Computed values

Within r²SCAN, ScTe<sub>5</sub> (P-1) is found to have an electronic permittivity by r2SCAN of 18.58. In2AsP (P-4m2) was studied in r²SCAN, where its electronic permittivity by r2SCAN equals 11.03.